Calculated properties

Q: What does vdW-DF3-opt2 give for In8Se (I4/mmm)?
A: The density of electronic states g(E) within roughly 0.2 eV on either side of the Fermi level is 0.463 states/eV per atom.

Q: What does rVV10 give for vanadium-site Bi (Bi_{V}) (next to 6 S) in VMoS3Se (P3m1, #156) (1/6 substitution)?
A: The density of electronic states g(E) within roughly 0.4 eV on either side of the Fermi level is 0.255 states/eV per atom, the spin polarisation of the electronic states near the Fermi level is -16.20 %, the cell spin magnetic moment is 2.828 Bohr magnetons and the maximum spin magnetic moment on a single atom is 0.851 Bohr magnetons.